DFT results

SnSiO4 in P2 by MACE-MPA-0 (machine-learned potential) => E_f -2.2 eV/atom
Sn3Se2S4 in P-1, 2D slab, 1 layer by PBEsol+D3 (remark: doubtful: it includes the strain energy of another functional's geometry) => E_f -0.4 eV/atom
Zr2As3P in Pm by PET-OMAD-S (machine-learned potential) => E_f -1.0 eV/atom
BN in P-6m2, 2D slab, 1 layer by rev-vdW-DF2 => E_f -1.3 eV/atom
TaNbC2 in C2/m by SevenNet-0 (machine-learned potential) => E_f -0.6 eV/atom
La2YNbO7 in Ama2 by GGA-PBE (remark: doubtful: it includes the strain energy of another functional's geometry) => E_f -3.4 eV/atom
K6Cl5Br in C2/m by GGA-PBE (remark: doubtful: it includes the strain energy of another functional's geometry) => E_f -2.0 eV/atom
Ge2SeTe in P21/m by DFT-LDA => E_f -0.1 eV/atom
NaLiCO3 in C2/m by GGA-PBE => E_f -1.7 eV/atom
WSSe in P-3m1 by r²SCAN (remark: doubtful: it includes the strain energy of another functional's geometry) => E_f -0.7 eV/atom
PtNiZn2 in Pmmm by optB88-vdW (remark: doubtful: it includes the strain energy of another functional's geometry) => E_f -0.4 eV/atom
AlInGa2O6 in R3 by GGA-PBE => E_f -2.0 eV/atom
SiGeO4 in C2221 by r²SCAN => E_f -2.4 eV/atom
HfTiSi6O16 in C2 by GGA-PBEsol => E_f -2.9 eV/atom
Sc3Al2InN6 in Cm by vdW-DF2 => E_f -1.4 eV/atom
In2GeSiO7 in Cm by SevenNet-0+D3(BJ) (machine-learned potential) => E_f -2.0 eV/atom